Computed values

an isolated pair of neutral Cu and Ge atoms, lowest electronic state found, relative to the separate atoms by scalar-relativistic r2SCAN (remark: not checked against measurements) -> interaction energy (1.2 Å apart) 34.44 eV, interaction energy (1.3 Å apart) 20.61 eV, interaction energy (1.4 Å apart) 12.06 eV, interaction energy (1.5 Å apart) 6.587 eV, interaction energy (1.6 Å apart) 2.978 eV, interaction energy (1.8 Å apart) -0.763 eV
cleavage of hydrogen from surface-bound TaHF4, with TaF4 and H both staying adsorbed, on Al3Ta(110) terminated by aluminum by r2SCAN+rVV10//rev-vdW-DF2 (remark: the same calculation in rev-vdW-DF2 missed its lab check; the top lies below the separated reactants or products) -> activation barrier from the adsorbed reactant 0.33 eV
gaseous InF2I⁻, doublet, anion of: difluoroiodoindium by ωB97X-D3(BJ) -> Hirshfeld charge on the In atom 0.28 e, Hirshfeld charge on each F atom -0.45 e, Hirshfeld charge on the I atom -0.39 e, Hirshfeld spin population on the In atom 0.69, Hirshfeld spin population on each F atom 0.07, Hirshfeld spin population on the I atom 0.17
BF3/Cl/Si0.5Ge0.5(100)-(2×1) with 1 ML Cl, i.e. one Cl per surface dimer atom, coverage 0.82 per nm², intact by ωB97M-V//r2SCAN+rVV10 (remark: not checked against measurements; one random arrangement of the alloy) -> adsorption energy (negative if bound) -0.19 eV
gas-phase reaction CoF2 + SiH4 → CoHF + SiH3F by r2SCAN-D4//PBE0-D3(BJ) (remark: not checked against measurements; the program warned about an electronic state) -> reaction enthalpy at 298 K 0.1 kJ/mol
gas-phase adduct of CuI with CH3OH preceding protonolysis to Cu(CH3O) and HI, singlet by PW6B95-D3(BJ)//ωB97X-D3(BJ) (remark: not checked against measurements) -> enthalpy at 298 K relative to the separated reactants -99.4 kJ/mol
monoclinic HfO2, point defect Bi_Hf, net spin 0 μB at charge +1 and 1 μB at charge 0 by r2SCAN + one-dimensional multiphonon theory with HSE06 coupling (remark: one charge is never the lowest (negative U); other routes probably dominate; such values missed their lab check badly, and real capture can be far faster) -> direct multiphonon capture cross-section at 300 K (electron capture at charge +1) 8.1e-23 cm²
Ru(0001) at full monolayer H* coverage on fcc sites, HfCl4 adsorbed, 1.01 nm² cell by rev-vdW-DF2//r2SCAN+rVV10 (remark: not checked against measurements) -> molecular adsorption energy (negative if bound) -0.40 eV